tetragonal P2TaNbO8 in No. 119; LDA; N(E) within ~0.4 eV of E_F 0.650 states/eV per atom